ScTiNO2 in I212121; DFT-HSE06; volume 10.7 Å³/atom
ordered In0.8Al0.2P in R3m; DFT-PBEsol; volume 24.3 Å³/atom